[PET-OMat-S (machine-learned potential)] Bi1 Cl1 Te1, two-dimensional crystal: mean in-plane Young's modulus of the sheet = 27.35 N/m
[DFT-r2SCAN] Ag1 Au1 F5 in P-1: density of states within about 0.2 eV of the Fermi level = 0.099 states/eV per atom
[PBEsol+D3(BJ)] antifluorite Mg2C, (001) biaxial strain, ε = -0.75%: volume = 13 Å³ per atom
[DSH] C8H26Al2N4 in P-1, under 6 GPa pressure: theoretical band gap = 6.9 eV
[DFT (LDA)] Al4 Cu1 Ir3 in I4/mmm, I4/mmm ordering, 50% unlike pairs: density of states within about 0.4 eV of the Fermi level = 0.257 states/eV per atom
[SevenNet-l3i5 (machine-learned potential)] Cr2TiTa2C5 in R3m: elastic constant C44 = 156.4 GPa, Poisson's ratio (Hill average) = 0.283, longitudinal speed of sound in a polycrystal = 6.795 km/s, transverse speed of sound in a polycrystal = 3.737 km/s, elastic Debye temperature = 576.8 K
[DFT-r2SCAN] Al1 Co2 Cu1 Ga1 Ti1 in Pmm2, Pmm2 ordering, 50% unlike pairs: reflectance at 589 nm = 50.28 %, refractive index at 589 nm = 4.090, extinction coefficient at 589 nm = 2.645, refractive index at 193 nm = 1.547, extinction coefficient at 193 nm = 2.336
[HSE06+D3] C1 O2 in P4_2/mnm: theoretical smallest direct gap = 8.740 eV, shear modulus (Hill average) = 2.70 GPa, Young's modulus (Hill average) = 7.08 GPa, elastic constant C11 = 6.37 GPa, elastic constant C12 = 5.83 GPa, elastic constant C13 = 5.49 GPa; vs experiment: C1 O2 (solid, Pa-3): Young's modulus 13.12 GPa (80 K)
[r²SCAN+D3(BJ)] HfNbS4 in C2/m: volume = 21 Å³ per atom
[DFT (LDA)] Al2 Cu3 Ni2 Pt3 in Pm, fixed Ni2Cu3Ag3Al2 cell: density of states within about 0.2 eV of the Fermi level = 0.850 states/eV per atom, spin polarisation near the Fermi level = -34.53 %, largest spin moment on one atom = 0.401 μB
[MACE-MPA-0 (machine-learned potential)] Zn3CdS2Se2 in R-3m: shear modulus (Hill average) = 21.84 GPa, Young's modulus (Hill average) = 59.47 GPa, elastic constant C11 = 97.03 GPa, elastic constant C12 = 68.58 GPa, elastic constant C13 = 47.96 GPa, elastic constant C33 = 122.2 GPa
[r²SCAN+D3(BJ)] Mg1 S3 Sn1 in R-3: volume = 21 Å³ per atom
[rSCAN] Br3 Cl4 Cs4 Ge2 I1 in Amm2 (remark: doubtful: the k-mesh, or the interpolation on it, may be too coarse): onset of strong absorption (10 per μm) = 2.137 eV, reflectance at 589 nm = 20.62 %, refractive index at 589 nm = 2.601, extinction coefficient at 589 nm = 0.373
[r²SCAN+D3(BJ)] Cl1 Ga1 S1 in Amm2: formation energy = -0.9 eV per atom
[HSE12s] Sr2Ca4SeTe5 in C2/m, -2% uniaxial strain along [010]: theoretical smallest direct gap = 3.022 eV
[rev-vdW-DF2] MoS2 in P63mc: density of states within about 0.2 eV of the Fermi level = 0.411 states/eV per atom